compound & space group & case & theory & remark & ⁹⁹Tc hyperfine A-tensor eigenvalue with the smallest absolute value [MHz] & middle-magnitude principal component of the technetium-99 hyperfine interaction [MHz] & ⁹⁹Tc HFC tensor principal component (largest in magnitude) [MHz] & ⁹⁹Tc isotropic HFCC from core polarisation alone [MHz] \\
\hline
wurtzite aluminium nitride & P6$_{3}$mc & $\mathrm{Tc_{Al}}$, charge +1, spin 1/2, about Cs symmetry, nucleus: Tc with 4 N at 1.90 to 2.07 Å, part of the defect and with the most spin & hybrid DFT (HSE06) & transition-metal guests' couplings missed their lab check; the orbital term is left out, and may be large & -57.5 & -315 & -481 & -73.9 \\